Crystal & Symmetry & System & Functional & Remark & Result \\
\hline
intermetallic Al$_3$Sc & Pm$\bar{3}$m & copper on an aluminum site at a coherent twin boundary (CTB) on (111), a mirror twin, relative to its site in the bulk & PBEsol on rescaled r2SCAN geometries (VASP) & not checked against measurements & site energy (0.0 Å from the fault's middle, beside 8 Al and 4 Sc) -0.107 eV; site energy (2.3 Å from the fault's middle, beside 8 Al and 4 Sc) 0.032 eV \\
BAs & F-43m & Y on B's site at the coherent twin boundary on (111), a rotation twin, charge 0, relative to its site in the bulk & HSE06 on r2SCAN geometries (VASP) & not checked against measurements & site energy (1.1 Å from the fault's middle towards the anion face, in hexagonal stacking) 0.037 eV; site energy (1.7 Å from the fault's middle towards the cation face, in cubic stacking) -0.214 eV \\
InP & F-43m & interstitial Li at the intrinsic stacking fault on (111), charge +1, relative to its lowest site in the bulk on the polar fault's lower-energy side & HSE06 on r2SCAN geometries (VASP) & not checked against measurements; uncertain by about 0.005 eV from the potential step across the fault & site energy (2.1 Å from the fault's middle towards the cation face, beside 3 P) 0.199 eV; site energy (5.6 Å from the fault's middle towards the cation face, beside 4 P) -0.003 eV \\
CdSe (cadmium selenide) & P6$_3$mc & As substituting for Se at the I2 intrinsic stacking fault on (0001), charge -1, relative to its site in the bulk on the polar fault's lower-energy side & r2SCAN (VASP) & not checked against measurements; uncertain by about 0.01 eV from the potential step across the fault & site energy (0.4 Å from the fault's middle towards the anion face, in cubic stacking) 0.012 eV; site energy (3.1 Å from the fault's middle towards the cation face, in cubic stacking) -0.004 eV; site energy (4.0 Å from the fault's middle towards the anion face, in hexagonal stacking) 0.041 eV; site energy (11.1 Å from the fault's middle towards the anion face, in hexagonal stacking) 0.051 eV \\